polar tetragonal (P4mm) BaTiO3(001) slab between the (001) faces of two short-circuited platinum electrodes, 16 cation planes thick, ending in TiO2 below and BaO above, fcc Pt strained to fit the film, abrupt single-domain model, polarized toward the top interface, planes counted from the interface that the polarization points away from by r2SCAN+rVV10 (remark: not checked against measurements) => out-of-plane polar cation–anion displacement in cation layer 13 0.16 angstrom, out-of-plane polar cation–anion displacement in cation layer 14 0.16 angstrom, out-of-plane polar cation–anion displacement in cation layer 15 0.15 angstrom, out-of-plane polar cation–anion displacement in cation layer 16 0.19 angstrom
hydrogen interstitial near the heterointerface of an amorphous Al2O3 film on amorphous In3GaZn2O8, 0.2 Å inside a-Al2O3 from interface 2, coordinated by 1 O (q = +1) or 1 Ga (q = -1), E_F = E_V of a-In3GaZn2O8, H2 molecule reference by HSE06 (remark: one site in one model; its depth differs with its charge; not checked against measurements) => formation energy (q = +1) -3.19 eV
carbon dangling bond back-bonded to three silicon atoms near the interface of Al2O3 with the (0001) face of 4H-SiC, 1.1 Å from the Al2O3/4H-SiC(000-1) C-face interface (interface 2), on the 4H-SiC side by TASK (remark: one site in one model; one charge is only metastable; the same calculation in HSE06 failed its lab check) => E(+1/0) − E_V in terms of the 4H-SiC valence band edge -0.37 eV
Ti(CH3)Cl_ad → Ti(CH3)_ad + Cl_ad on Al-terminated γ-TiAl (110) by RPBE//rev-vdW-DF2 (remark: may include the slab's own magnetism) => E_TS − E_IS, with the adsorbed reactant as initial state 0.93 eV
H loss from cyclo[C(CH2CH3)(O)CCCHCH]* to the surface, giving cyclo[C(CH2CH3)(O)CCCCH]* + H*, on Ru(10-15) by RPBE//rev-vdW-DF2 (remark: not checked against measurements) => ΔE of reaction with adsorbates at infinite separation 0.09 eV
atomic O adsorbed on Rh(211) precovered with 1.7 (Cp) per nm², 1.78 nm² cell by r2SCAN+rVV10//rev-vdW-DF2 (remark: the same calculation in rev-vdW-DF2 missed its lab check on clean surfaces; the search may have missed a lower arrangement of the layer; the slab's lower magnetic state isn't used) => formation energy with H2O(g) and H2(g) as reference states 0.03 eV
*CH2NH2 → *CH2NH + *H on the Al/Rh-terminated RhAl(110) facet by harmonic transition-state theory on optB88-vdW//rev-vdW-DF2 (remark: the same calculation in rev-vdW-DF2 missed its lab check on barriers) => log10 of the rate constant of the forward reaction in s⁻¹ at 200 °C 4.3, log10 of the rate constant of the forward reaction in s⁻¹ at 300 °C 5.8, log10 of the rate constant of the forward reaction in s⁻¹ at 400 °C 6.9, log₁₀(k_−1/s⁻¹), reverse step, per site with θ = 1 for each reacting adsorbate, T = 300 °C 4.4
Al 4-mer on clean Si(100) reconstructed p(2×2) with buckled dimers, most stable configuration found, no reaction with the surface by rev-vdW-DF2 (remark: the same calculation in r2SCAN+rVV10 missed its lab check; the flat form isn't level) => energy gain per atom on clustering of isolated adatoms (positive if clustering is favorable) 0.39 eV, detachment energy of one atom to an isolated adatom -0.02 eV, formation energy per atom relative to the bulk metal 0.01 eV, mean adsorption energy per atom relative to free atoms (positive = exothermic) 3.34 eV, fragmentation energy, N → 2 + 2 atoms, both fragments adsorbed -0.48 eV
second transition state in the aqueous cleavage of the Si-O bond of SiH(SiH3)2-OH (a cluster model of silicon) by F⁻, 3 further explicit waters, etchant at 1 mol/L, associative path; at this point: Si-O breaks and 2 H transfers by ωB97M-V/SMD//B3LYP-D4 => Si-O Wiberg bond order (bond to the leaving group) 0.14, IAO atomic charge at the Si centre 0.72 e, leaving-oxygen IAO charge -0.76 e
gas-phase reaction Fe(iPr-amd)2 → Fe(iPr-amd) + iPr-amd, iPr-amd: N,N'-diisopropylacetamidinato by PBE0-D3(BJ) => d_min(Fe-N) to the leaving ligand in the reactant 2.032 angstrom, longest Fe-N(leaving ligand) distance in the reactant geometry 2.037 angstrom, total Wiberg-Mayer bond order to the dissociating ligand 0.70, net charge on the dissociating ligand in the undissociated reactant from Bader analysis -0.65 e, non-ZPE-corrected dissociation energy to fragments in their unrelaxed geometries 444 kJ mol⁻¹
AlHBr2/W(110) by optB88-vdW//rev-vdW-DF2 (remark: the same calculation in rev-vdW-DF2 missed its lab check; some starts fell apart, so it may be short-lived) => ΔE_ads (negative for stable adsorption) -2.90 eV, formation energy relative to Al(s), HBr(g) and H2(g) -4.78 eV
H2O* + Br* → HBr* + OH* on Si-terminated Mo3Si(110) by harmonic transition-state theory on RPBE//rev-vdW-DF2 => base-10 logarithm of the per-site forward rate constant in s⁻¹ at 200 °C and unit coverages 5.2, base-10 logarithm of the per-site forward rate constant in s⁻¹ at 300 °C and unit coverages 6.5, base-10 logarithm of the per-site forward rate constant in s⁻¹ at 400 °C and unit coverages 7.4, log₁₀(k_−1/s⁻¹), reverse step, per site with θ = 1 for each reacting adsorbate, T = 300 °C 10.2
HF-induced splitting of B(OH)2-OB(OH)2 (B2O3 model cluster) at its B–O bond under aqueous conditions, 3 extra explicit H2O, [etchant] = 1 M, associative alternative to the lowest pathway found by LC-ωPBE-D3(BJ)/SMD//B3LYP-D4 (remark: this method missed its lab check) => maximum Gibbs energy rise from the reactants or any minimum to a later transition state at 25 °C 57.8 kJ mol⁻¹
L10 CuAu, r2SCAN lattice parameters and atomic positions by LAK (remark: the lattice has imaginary phonons at 295 K in one or more functionals) => ρ₀λ product along a (constant mean free path approximation) 7.40 ×10⁻¹⁶ Ω m², resistivity–mean free path product for transport along c, constant-λ approximation 8.96 ×10⁻¹⁶ Ω m², resistivity times electron mean free path (same λ for all states, from the directional mean of the conductivity) 7.86 ×10⁻¹⁶ Ω m²
amorphous indium gallium zinc oxide with an atomic ratio of In:Ga:Zn = 3:1:2, In atom (neighbours O at 2.04, 2.05, 2.10, 2.21 and 2.30 Å; nearest metal In at 3.06 Å; 2.0 Å from the defect) at an O vacancy (charge +2; the missing O was bonded to 4 In; nearest metals In at 2.0 Å, In at 2.3 Å, In at 2.4 Å, In at 2.4 Å and Ga at 3.3 Å) by LAK on r2SCAN geometries (remark: such values missed their lab check, which had only other elements; a learned potential made the glass; includes a lasting rearrangement of the glass) => C_Q (e²qQ/h) of ¹¹⁵In -200 MHz, quadrupole asymmetry parameter η 0.17
monoclinic intermetallic Li4Ba3Sn8 (C2/m), r2SCAN-relaxed structure, b < c < a by r2SCAN + spin-orbit coupling + Boltzmann transport with a constant mean free path (remark: not checked against measurements) => transverse orbital magnetoresistance Δρ/ρ at Bλ = 100 T nm (averaged over three axes) 2.5 %, transverse orbital magnetoresistance Δρ/ρ at Bλ = 1000 T nm (averaged over three axes) 87 %, three-axis-averaged longitudinal orbital magnetoresistance at Bλ = 100 T·nm 1.0 %, three-axis-averaged longitudinal orbital magnetoresistance at Bλ = 1000 T·nm 21 %
amorphous SiO2 with 4.1×10¹⁴ OH/cm², reaction O-H* + HfCp(NMe2)3 → O-Hf(C5H5)(NMe2)2* + HNMe2 (HfCp(NMe2)3 = (cyclopentadienyl)tris(dimethylamido)hafnium) at a full inhibitor layer of benzotriazole (bound by benzotriazole + OH* → C6H4N3* + H2O; 2.1 per nm²), less one molecule per cell,, 1.45 nm² supercell by ωB97M-V//r2SCAN+rVV10 (remark: not checked against measurements; from a constrained structure, not a true saddle; one patch of a glass that a learned potential made; the reference layer relaxed to a lower form; the slab has a lower form) => transition-state energy referenced to the reactants at infinite separation -1.06 eV, TS energy on the inhibited surface relative to that on the uninhibited surface, each at its best site 0.65 eV
adsorbate layer of CH3 on NbSi2(10-12) with Si termination, surface cell area 1.53 nm² by optB88-vdW//rev-vdW-DF2 (remark: not checked against measurements) => E_ads per adsorbate at 0.7 nm⁻² (average, negative = bound) -2.48 eV, E_ads per adsorbate at 2.6 nm⁻² (average, negative = bound) -2.45 eV, E_ads per adsorbate at 3.9 nm⁻² (average, negative = bound) -2.44 eV, E_ads per adsorbate at 5.2 nm⁻² (average, negative = bound) -2.44 eV
reaction between surface-bound HI and O that leaves OH and I adsorbed on a PtSi(011) surface terminated by silicon (axis lengths b < a < c) by rev-vdW-DF2 (remark: the surface itself rearranges) => r(I···H) of the scissile bond in the transition structure 1.70 angstrom, forming H-O bond distance at the TS 1.63 angstrom, magnitude of the imaginary vibrational wavenumber at the saddle point, slab kept rigid 33 cm⁻¹, net charge on the adsorbate at the saddle point (Bader partitioning) -1.51 e, zero-point vibrational energy correction to the forward reaction barrier 0.00 eV
a 3-atom Bi cluster on bare NiSi(010), in the setting Pnma, whose b is the shortest axis, lowest form found, including any reaction with the surface by r2SCAN+rVV10 (remark: this method missed its lab check; may include a change of the surface itself; it reacts with the surface, and a lower structure may well be missing; the thin slab distorts; the surface is metastable, as it has a lower form) => energy gain per atom on clustering of isolated adatoms (positive if clustering is favorable) -0.01 eV, mean adsorption energy per atom relative to free atoms (positive = exothermic) 3.45 eV
rutile TiO2 with 2 Y for Ti and 1 O vacancy in 16 formula units, lowest arrangement found, stress-free, space group P1, the ideal rutile cell's axes a ≤ b by PBEsol on r2SCAN+rVV10 geometries (remark: not checked against measurements; the rutile cell is partly reconstructed; the rutile cell can't hold a distortion that may lower it) => average Born effective charge of Ti along the a axis 5.63 e, average Born effective charge of Ti along the b axis 5.58 e, mean Born effective charge Z*_cc of Ti 6.64 e, average Born effective charge of Y along the a axis 4.10 e, average Born effective charge of Y along the b axis 4.13 e, mean Born effective charge Z*_cc of Y 4.83 e
amorphous indium gallium zinc oxide with an atomic ratio of In:Ga:Zn = 5:1:6, Zn atom (bonded to 4 O; 3.05 Å from the defect) at an O vacancy (charge +2; the missing O was bonded to 2 In and 1 Zn; nearest metals Zn at 2.1 Å, In at 2.4 Å, In at 2.4 Å, Zn at 3.0 Å and In at 3.3 Å) by LAK on r2SCAN geometries (remark: such values missed their lab check; a learned potential made the glass; includes a lasting rearrangement of the glass) => nuclear quadrupole coupling constant C_Q of ⁶⁷Zn 7.9 MHz
SiClI3 adsorbed on Si-terminated ZrSi2(021) (axes c < a < b) by r2SCAN+rVV10//rev-vdW-DF2 (remark: the same calculation in rev-vdW-DF2 missed its lab check on binding energies; some starts fell apart, so it may be short-lived) => harmonic Gibbs free energy of adsorption at 10 Pa and 200 °C 0.60 eV, harmonic Gibbs free energy of adsorption at 10 Pa and 300 °C 0.85 eV, harmonic Gibbs free energy of adsorption at 10 Pa and 400 °C 1.10 eV
Pb2ZrTiO6 (R3m), H on O's site, on the 9b site with 1 Ti + 1 Zr neighbours at a mean 2.05 Å by HSE06 => shortest H–Ti separation, defect charge +1 2.14 angstrom, H displacement from the ideal lattice site, charge state +1 0.09 angstrom, shortest H–Ti separation, defect charge 0 2.01 angstrom, H displacement from the ideal lattice site, charge state 0 0.07 angstrom, shortest H–Ti separation, defect charge -1 2.03 angstrom, H displacement from the ideal lattice site, charge state -1 0.60 angstrom
Zn-Zr co-doped wurtzite AlN with 16.7% Zn and 16.7% Zr on the cation sites, film orientation (0001), 0% biaxial strain, Al32Zn8Zr8N48 simulation cell, one quasi-random structure by r2SCAN+rVV10 => mean BEC of N perpendicular to c -2.72 e, average Born effective charge of N, ∥ c -2.89 e
tetragonal hafnium silicate (I4_1/amd), La-on-Si substitution (LaSi) by r2SCAN with HSE06 band edges + a polaron self-interaction correction (remark: less sure for a partly filled d or f shell; a charge may not be stable; the host's gap may be too narrow; this method missed its lab check) => E(0/-) - E_VBM 2.55 eV, E_CBM - E(0/-) 4.70 eV
4H-silicon carbide (P6_3mc), Ni-on-Si substitution (NiSi), 4H polytype, charge -1, spin 3/2, on the hexagonal site of Si, about C3v symmetry, nucleus: Si with 4 C at 1.88 to 1.89 Å, 6.17 Å from the atom with the most spin, mean of 3 alike by DD-PBE0 on HSE06 geometries => integrated spin magnetization in the atom's Voronoi volume 0.003 electrons
beta-Ga2O3 (C2/m), vacancy of Ga, charge 0, spin 1/2, on the Ga site with 4 O at a mean 1.84 Å, about C1 symmetry, nucleus: O with 1 O at 1.31 Å and 1 Ga at 1.99 Å, 1.31 Å from the atom with the most spin by PBEsol on HSE06 geometries (remark: this charge is never the stable one) => ¹⁷O isotropic hyperfine coupling constant -18.5 MHz, anisotropic ¹⁷O hyperfine coupling constant b (A∥ = a + 2b) -64.4 MHz, ¹⁷O C_Q -12.8 MHz, integrated spin magnetization in the atom's Voronoi volume 0.377 electrons
gaseous OsF2, name: osmium difluoride by r2SCAN-D4//ωB97X-D3(BJ) (remark: the triplet is spin-contaminated, so the true gap may differ much) => ΔE(quintet → triplet) excluding zero-point energy 0.33 eV
Cu2O (Pn-3m), Ni on Cu's site by HSE06 (remark: this method missed its lab check) => highest stable defect charge state 1 e
amorphous indium gallium zinc oxide with an atomic ratio of In:Ga:Zn = 2:3:1, Ga atom (neighbours O at 1.84, 1.87 and 1.94 Å; H at 1.61 Å; nearest metal Ga at 2.96 Å; 1.61 Å from the defect) at an O vacancy holding one H (charge +1; as H on metal; the missing O was bonded to 1 In and 2 Ga; nearest metals Ga at 1.7 Å, In at 2.0 Å, Ga at 2.8 Å, Ga at 2.9 Å and Ga at 3.3 Å) by HSE06 ΔSCF on r2SCAN geometries (remark: not checked against measurements; a learned potential made the glass; without the cell's charged background, about 0.2 eV higher per unit of positive charge) => Ga 2p core-level shift (CLS) from the mean Ga binding energy in the pristine film 0.17 eV
Mo self-diffusion along the Σ13 (510)[001] symmetric tilt grain boundary in bcc Mo by PBEsol (remark: the same calculation in r2SCAN missed its lab check) => activation energy for diffusion along [001] (including any defect formation energy) 1.91 eV